First-principles data

## NaCdAs in P6_3mc
derived from the RPA on a second structure type (on r2SCAN's orbitals) results
absolute value of the energy difference ΔE with respect to the half-Heusler (C1_b) polymorph in the random-phase approximation: 13 meV per atom

## Ca3(O3)(SeO3)3 in P1
r²SCAN results
incompressibility: 30 GPa

## SrLa2CoO6 in P-1
r2SCAN+U results
highest magnetic moment on any atom: 2.73 μ_B
magnetization: 0.00 T
energy advantage of parallel spin alignment over the best alternative arrangement: -194 meV per magnetic atom

## GeSi2O2 in P4_2/mcm
r²SCAN results
density: 3.02 g/cm3
energy above the convex hull of competing phases: 303 meV per atom
crystal binding energy relative to isolated atoms: 5.29 eV/atom